Calculated properties

According to DFT-r2SCAN, RuCaSr<sub>2</sub>O<sub>6</sub> in P2<sub>1</sub>/c has a quadrupole coupling size (Ca) of 0.605 MHz, a highest NQR line (Ca) of 0.129 MHz, a field gradient Vzz (Ru) of -5.96 ×10²¹ V/m², a field gradient's asymmetry (Ru) of 0.07, a quadrupole coupling size (Ru) of 66.3 MHz and a highest NQR line (Ru) of 19.9 MHz.